DFT results

We ran DFT-r2SCAN on a Ga atom (with a share of the trapped electrons; neighbours O at 1.84, 1.91 and 1.95 Å; nearest metal Ga at 2.52 Å; 1.59 Å from the defect) at an O vacancy (charge 0; the missing O was bonded to 2 Ga and 1 Zn; nearest metals Ga at 1.5 Å, Ga at 1.6 Å, Zn at 2.4 Å, Zn at 3.1 Å and Ga at 3.2 Å) in amorphous Ga-Zn mixed oxide with a molar Ga-to-Zn ratio of 2:1 (remark: such values missed their lab check; a learned potential made the glass) and found that its ⁷¹Ga NMR quadrupolar coupling parameter C_Q is 15.6 MHz and its electric field gradient asymmetry parameter is 0.75. When the fluorine-oxygen pair (F(i)–O(N)) in GaN (charge 0, Cs symmetry, atom: the defect's F, with 3 Ga, 1 O and 2 N as neighbours) is calculated with DFT-r2SCAN, the largest wavenumber from the one-atom partial Hessian (rest of the lattice frozen) is 498 1/cm, the middle principal Einstein frequency of the atom with the rest of the lattice held fixed is 391 1/cm and the Einstein wavenumber along the softest principal axis (all other atoms fixed) is 387 1/cm.